Compound, Theory, Remark, Enthalpic barrier at 298 K from infinitely separated reactants along the singlet reaction path [kJ/mol]
gas-phase silyl group transfer between NbBr5 and Si2Cl6 producing Nb(SiCl3)Br4 and SiBrCl3, ωB97M-V//ωB97X-D3(BJ), not checked against measurements, 171.9
homogeneous gas reaction of Co(CH2CHCH2)(CO)2 with N2O yielding CoO(CH2CHCH2)(CO)2 and N2 by transfer of an oxygen atom, r²SCAN-D4//ωB97X-D3(BJ) (ωB97X-V for some structures), the same calculation in ωB97M-V missed its lab check on activation energies; spin-contaminated; a far lower saddle may exist, 124.0
gas-phase addition MoOCl4 + SiH3N(CH3)2 → Mo(N(CH3)2)(SiH3O)Cl4, r²SCAN-D4//ωB97X-D3(BJ), not checked against measurements, 54.9
TaBr4F + HF → TaBr3F2 + HBr (gas-phase protonolysis), PW6B95-D3(BJ)//ωB97X-D3(BJ), the same calculation in ωB97M-V missed its lab check on activation energies, -1.7
the gas-phase insertion Ti(N(CH3)2)2Cl2 + SiCl2 → Ti(N(CH3)2)2(SiCl3)Cl, ωB97M-V//ωB97X-D3(BJ), this method missed its lab check on activation energies, -34.1
gas-phase ligand-exchange reaction WH(O)2Cl + SiH4 → WH2(O)2 + SiH3Cl, PW6B95-D3(BJ)//ωB97X-D3(BJ), not checked against measurements, 93.1
In(CH3)2(NH2) + NH3 → In(CH3)(NH2)2 + CH4 (gas-phase protonolysis), PBE0-D3(BJ)//ωB97X-D3(BJ), the same calculation in ωB97M-V missed its lab check on activation energies, 80.1
ligand exchange Hf(N(CH3)2)4 + SiH2I2 → Hf(N(CH3)2)3I + SiH2IN(CH3)2 in the gas phase, ωB97M-V//ωB97X-D3(BJ), not checked against measurements, -21.0
B(CH3)3 + N2H4 → B(CH3)2(NHNH2) + CH4 (gas-phase protonolysis), ωB97M-V//ωB97X-D3(BJ), this method missed its lab check on activation energies, 83.2
the gas-phase ligand exchange GaH2(C2H5) + SiH4 → GaH3 + SiH3CH2CH3, CCSD(T)//ωB97X-D3(BJ), "not checked against measurements; its basis overbinds saddles with such heavy atoms, so the barrier is probably too low", 108.2
gas-phase ligand-exchange reaction WO2Cl2 + GeH4 → WH(O)2Cl + GeH3Cl, PW6B95-D3(BJ)//ωB97X-D3(BJ), not checked against measurements, 112.6
SiH2Cl2 + CH3SH → SiH2ClSCH3 + HCl (gas-phase protonolysis), ωB97M-V//ωB97X-D3(BJ), "this method missed its lab check on activation energies; part of the path wasn't followed, so the barrier may be higher", 96.9